Computed values

compound; symmetry; method; result; experiment
Ni3VO4(AsO4); C2/m, #12; HSE06; "high-frequency dielectric constant ε∞ 4.27; refractive index n 2.07; birefringence magnitude 0.029; sub-gap reflectivity R 0.121; electronic polarizability 17.2 Å³ per formula unit"; -
FePO4; Pbca, #61; HSE06; "high-frequency dielectric constant ε∞ 2.69; refractive index n 1.64; birefringence magnitude 0.048; sub-gap reflectivity R 0.059; electronic polarizability 8.20 Å³ per formula unit"; FePO4 (phase not stated): refractive index = 1.77 (at 589 nm, greatest principal value)
W3MoS8; P-6m2, #187; HSE06; "high-frequency dielectric constant ε∞ 10.5; refractive index n 3.24; birefringence magnitude 1.341; sub-gap reflectivity R 0.280; electronic polarizability 39.4 Å³ per formula unit"; -
wurtsalt ZnZrN2; P3m1; r²SCAN; "high-frequency dielectric constant ε∞ 7.94; lattice contribution to the static dielectric constant 28.7; refractive index n 2.82; birefringence magnitude 0.289; sub-gap reflectivity R 0.227; electronic polarizability 8.19 Å³ per formula unit"; -
SrCa3S4; Cmmm, #65; r²SCAN; "high-frequency dielectric constant ε∞ 4.51; lattice contribution to the static dielectric constant 6.54; refractive index n 2.12; birefringence magnitude 0.001; sub-gap reflectivity R 0.129; electronic polarizability 24.9 Å³ per formula unit"; -
In2F3; C2/m, #12; HSE06; "high-frequency dielectric constant ε∞ 4.04; refractive index n 2.01; birefringence magnitude 0.187; sub-gap reflectivity R 0.112; electronic polarizability 10.8 Å³ per formula unit"; -
AuGaS2; Cc, #9; HSE06; "high-frequency dielectric constant ε∞ 6.38; refractive index n 2.53; birefringence magnitude 0.168; sub-gap reflectivity R 0.187; electronic polarizability 13.5 Å³ per formula unit"; -
cinnabar-type HgSe; P3221; HSE06; "high-frequency dielectric constant ε∞ 9.27; refractive index n 3.04; birefringence magnitude 0.339; sub-gap reflectivity R 0.256; electronic polarizability 9.15 Å³ per formula unit"; HgSe (F-43m): electronic permittivity = 14 (2.4e+18 carriers per cm³, at 16300 nm, lattice part, derived from reflection minimum and measured electron mass, plasma reflection minimum), refractive index = 3.46 (at 589 nm)